Computed values

Within ωB97M(2) with measured sublimation enthalpies and rev-vdW-DF2's formation energy of the solid, the reaction 4 Ir(acac)3(g) + 5 SiHCl3(g) + 23 H2(g) → Ir4Si5(s) + 12 CH3CHCH2(g) + 12 CH2CO(g) + 15 HCl(g) + 12 H2O(g) (acac: acetylacetonate) (remark: the same calculation in ωB97M-V missed its lab check) is found to have a reaction enthalpy at 298 K of 18.03 eV.

a shorted capacitor of wurtzite Al0.67Sc0.33N (0001) between Si-ended CoSi2(111) electrodes (8 cation planes thick, ordered alloy with zigzag chains of the rarer cation, fluorite-type CoSi2 strained to fit the film, abrupt single-domain model) was studied in HSE06 band edges on the r2SCAN+rVV10 line-up (remark: this method missed its lab check; an electrode reconstructed), where its electron Schottky barrier height with polarization pointing away from the interface equals 1.32 eV, its n-type Schottky barrier with polarisation pointing towards the interface equals 1.49 eV, its hole SBH at the interface on the tail side of the polarization vector equals 2.91 eV and its φBp at the interface where P points from the film into the electrode equals 2.74 eV.

Within r2SCAN+rVV10, an O atom (bonded to C, and to 2 Mo of the surface) of intact adsorbed HCOOH on bare Mo(110) slab (0.89 nm⁻² coverage) is found to have an O-C bond distance of 1.41 Å, a closest O–Mo contact distance to the surface of 2.13 Å, a d_max(O–Mo) to the surface of 2.16 Å and a vertical distance above the highest heavy atom of the adsorbate-free surface of 1.6 Å.

Li incorporated on the Zn sublattice (Li_Zn) in InGaZnO4 (indium gallium zinc oxide) (space group P2/m) (ordered cations, ground-state configuration in each charge state) was studied in DD-r2SCAN (remark: the supercell may bias an open shell's anisotropy; not checked against measurements), where its biaxial strain coefficient of the formation energy ((001) plane, tensile strain positive) in charge state +1, Fermi energy at the valence-band maximum equals 52 meV/% and its linear coefficient of E_f(ε) for uniaxial stress in the [100] direction, ε > 0 in tension, charge state +1, εF at the VBM equals 3 meV/%.